Computed values

Crystal & Space group & Functional & DOS(E$_F$) [per eV per atom] \\
\hline
Ti$_2$MnCu & P4/mmm & r2SCAN meta-GGA & 0.89 \\
Sc$_4$NbGa$_3$ & I4/mcm & r2SCAN meta-GGA & 0.40 \\
Ba$_2$PtAu$_3$Ge$_4$ & P-4m2 & r2SCAN meta-GGA & 0.49 \\
LaPd2Zn5 & Immm & r2SCAN meta-GGA & 0.43 \\
VMnRuGa & F-43m & r2SCAN meta-GGA & 0.42 \\
CaIr$_4$Si$_2$ & P4$_2$/mnm & r2SCAN meta-GGA & 0.53 \\
Sn5GeTe7 & C2/m & r2SCAN+rVV10 & 0.45 \\
Ti$_4$Pd & I4/mmm & r2SCAN meta-GGA & 0.87 \\
RhIr3Ge4 & Pm & r2SCAN meta-GGA & 0.49 \\
InSe$_2$ & Cmcm & r2SCAN meta-GGA & 0.16 \\
Sc5Co4Ag & P4/mmm & r2SCAN meta-GGA & 0.36 \\
Ca$_2$Pd$_4$Ga$_3$ & Cmce & r2SCAN meta-GGA & 0.38 \\